Tl2CS3 in C2/c, (31-2) surface by r2SCAN+rVV10 -> surface energy γ 0.3 J/m^2
NbKTe2 in P63/mmc, #194 by r2SCAN -> formation energy -0.8 eV per atom
Dy16O25 in P1, #1 by r2SCAN (remark: 4f moments left out) -> net magnetization 0.0 μB/atom
Lu2BaO4 in Cmcm, #63 by r2SCAN -> theoretical energy gap 3.2 eV
Al4Os4Ba in P4/nmm, #129 by r2SCAN -> net magnetization 0.0 μB/atom
Ba2ZrNbO6 in P-6m2 by r2SCAN -> volumetric mass density 6.06 g/cm³, formation energy with respect to competing phases 109 meV per atom, cohesive energy (E_coh) 6.57 eV per atom
Ni2H in Pbcn by r2SCAN -> bulk modulus K 208 GPa
Pd4Sc3Ge in Im-3m, #229 by r2SCAN -> net magnetization 0.0 μB/atom
Y2La3Ge3 in P63/mcm, #193 by r2SCAN -> formation energy -0.8 eV per atom
In2GeTe in P-4m2, #115 by r2SCAN+rVV10 -> cell volume per atom 32 Å3/atom
HfCs2I4Br2 in P42/mnm, #136 by HSE06 -> theoretical energy gap 3.3 eV
MoKO3 in Cmcm, #63 by r2SCAN -> net magnetization 0.0 μB/atom
NiPd3AlGe3 in Pm by r2SCAN -> bulk modulus K 141 GPa
V2MgPbO8 in C2/m, #12 by r2SCAN+U -> formation energy -2.2 eV per atom
Ga5InPt6 in P6/mmm, #191 by r2SCAN -> shear elastic modulus 69 GPa, tensile modulus 180 GPa
SnHf2BaS6 in P21/m, #11 by HSE06 -> theoretical energy gap 1.5 eV
ZnRb2SiSe4 in I-42m, #121 by r2SCAN+rVV10 -> formation energy -1.0 eV per atom
SnAuU in P63mc, #186, (10-12) surface plane by RPBE -> H adsorption energy (RPBE) -0.11 eV, CO adsorption energy (RPBE) -0.72 eV, RPBE adsorption energy difference ΔE_H − ΔE_CO 0.60 eV
CoPdPt2 in P4/mmm, (221) surface by r2SCAN -> surface energy γ 1.9 J/m^2
Mo3Ti12CsC12O6 in P-62m, #189 by r2SCAN -> cell volume per atom 12 Å3/atom
Be3HgTe4 in P-43m, #215 by r2SCAN+rVV10 -> volumetric mass density 6.06 g/cm³, formation energy with respect to competing phases 57 meV per atom, cohesive energy (E_coh) 3.13 eV per atom
Ge3Te2O12 in R-3, (10-11) surface by r2SCAN -> ionisation energy 8.9 eV
SiB3N4 in R-3m, #166 by HSE06 -> theoretical min. direct gap 4.89 eV
Ta29AsN50 in Amm2, #38 by r2SCAN -> formation energy -1.2 eV per atom
Cu2Pd3Ba in P6/mmm, #191 by r2SCAN -> net magnetization 0.0 μB/atom
TaCoNi2 in I4/mmm by r2SCAN -> bulk modulus K 229 GPa
LiRhSiO4 in Pnma by r2SCAN -> cell volume per atom 10 Å3/atom
AlTaO4 in C2/m by HSE06 -> theoretical energy gap 5.8 eV
ScLa7 in Cmmm, #65, (401) surface plane by PET-MAD, on structures that it relaxed and DFT didn't (remark: on (401), C next to La, H to La and Sc) -> CH4 dissociation final-state energy E_FS (adjacent fragments, ML potential energies and geometries) -0.66 eV
ThTl2Br6 in P21/c, #14 by r2SCAN+rVV10 -> theoretical energy gap 4.0 eV
Pt8Pd4NiSc in P-1, #2, (2-11) surface plane by r2SCAN -> E_vac − E_F 5.2 eV
YKCs2H6 in Fm-3m, #225 by PBE0 -> formation energy -0.4 eV per atom